Computed values

| compound | space group | system | experimental value | functional | remark | result |
|---|---|---|---|---|---|---|
| cubic titanium disulfide | - | (110) biaxial strain, ε = -0.75% | - | PET-MAD-S 1.6+D3(BJ) (machine-learned potential) | - | energy relative to the unstrained cell 0.822 meV/atom; mean in-plane stress, positive in tension -0.956 GPa |
| ordered Cd₀.₅Hg₀.₅Se₀.₇₅Te₀.₂₅ | P3m1 | - | - | SevenNet-l3i5 (machine-learned potential) | - | shear modulus (Hill average) 11.59 GPa; Young's modulus (Hill average) 31.67 GPa; elastic constant C11 54.88 GPa; elastic constant C12 34.78 GPa; elastic constant C13 27.81 GPa; elastic constant C33 64.62 GPa |
| CoHf₂N | Cmcm | uniaxial strain ε = -1.6% along [010] | - | rVV10 | - | density of states within about 0.2 eV of the Fermi level 0.700 states/eV per atom |
| IrRuMo₄W₂ | Pmmm | - | - | PBEsol | - | bulk modulus 310 GPa |
| Au₃CuY₂Mg₂ | I4mm | - | - | vdW-DF | - | density of states within about 0.2 eV of the Fermi level 0.542 states/eV per atom |
| TaHfV2N4 | Pmm2 | - | - | r2SCAN | - | density of states within about 0.2 eV of the Fermi level 0.529 states/eV per atom |
| Ga₆PAs₅ | C222 | - | - | r2SCAN+D3(BJ)-ATM | - | formation energy -0.46 eV/atom |
| Ga₃BN₃P | P3m1 | - | - | LDA | - | volume 11.3 Å³/atom |
| Bi₃Ni₄In₄Sb | P4̄3m | - | - | PBEsol | - | formation energy -0.08 eV/atom |
| ordered Cs₀.₂₅Rb₀.₅K₀.₂₅H | P4/mmm | - | - | HSE06 | - | transverse speed of sound in a polycrystal 1.822 km/s; elastic Debye temperature 197.4 K |
| Zn₄Cu₆VTa | I4/mmm | - | - | r2SCAN+SOC | - | density of states within about 0.4 eV of the Fermi level 0.472 states/eV per atom |
| Co₇Mn | Fm3̄m | - | - | HSE03 | - | net magnetic moment 2.02 μB/atom |
| Ca₂SCl₂ | R3̄m | - | - | r2SCAN+D3(BJ) | - | formation energy -2.67 eV/atom |
| AlZr₂Ag | P4/mmm | - | - | BEEF-vdW | - | lowest optical phonon at the zone centre (negative if imaginary) 106.5 cm⁻¹ |
| NbAg₃S₂TeSe | Cm | (001) biaxial strain, ε = +1% | - | HSE06 | - | calculated smallest direct gap 2.542 eV |
| CdCu₂SiS₂Te₂ | Fmm2 | - | - | PBEsol | - | lowest optical phonon at the zone centre (negative if imaginary) 40.56 cm⁻¹; mean lattice thermal conductivity at 300 K 2.533 W/(m K); mean lattice thermal conductivity at 300 K with a single isotope of each element 2.561 W/(m K) |
| Mg2C3 | Pnnm | -1.2% biaxial strain in the (001) plane | - | r2SCAN+rVV10 | - | volume 12.2 Å³/atom |
| Hg₇S₂Se₂Te₃ | C2/m | - | - | PBEsol | - | formation energy -0.08 eV/atom |
| Al₄ScSb₅ | I4̄ | - | - | LDA | - | volume 29.5 Å³/atom |
| Ag₅Pd | Cmmm | (100) biaxial strain, ε = +2.4% | - | EAM (force field) | - | volume 16.8 Å³/atom |
| Y₂Lu₃Mg | P4/mmm | - | - | r2SCAN | without LO-TO splitting | highest zone-center phonon frequency 215 cm-1 |
| ordered GeS₀.₅Te₀.₅ | Cm | (001) biaxial strain, ε = -0.5% | - | HSE06 | - | volume 24.4 Å³/atom |
| ordered RbCl₀.₂₅Br₀.₇₅ | Pm3̄m | - | - | HSE06 | - | bulk modulus 13 GPa |
| SnGaTlHgBr₄ | Cm | - | - | PBEsol | - | formation energy -0.69 eV/atom |
| ScGd₃O | Pm3̄m | (001) biaxial strain, ε = +1.2% | - | rMS-RPBEl | not the ground state | net magnetic moment 4.45 μB/atom |
| ordered ZnSe₀.₂₅Te₀.₇₅ | I4̄2m | - | - | PET-OMAD-S (machine-learned potential) | - | bulk modulus 52 GPa |
| Sr3VAsO8 | R3m | - | - | r2SCAN+D3(BJ)-ATM | - | volume 13.8 Å³/atom |
| IrV₂Ti | P4₂/mmc | - | - | PET-OMat-S (machine-learned potential) | - | elastic constant C44 75.65 GPa; Poisson's ratio (Hill average) 0.330; longitudinal speed of sound in a polycrystal 5.680 km/s; transverse speed of sound in a polycrystal 2.863 km/s; elastic Debye temperature 393.6 K |
| α-molybdenum ditelluride | - | (0001) biaxial strain, ε = -2% | - | BEEF-vdW | - | energy relative to the unstrained cell 9.695 meV/atom; mean in-plane stress, positive in tension -2.892 GPa |
| TaV₂WC₄ | Pmm2 | - | - | r2SCAN | - | formation energy -0.43 eV/atom |
| InPd | R3̄m | - | InPd (B2, Pm-3m): band gap 0 eV (a metal, no gap) | LDA | - | calculated band gap 0.00 eV |
| SnVO₄ | I4₁md | - | - | PBEsol | - | net magnetic moment 0.17 μB/atom |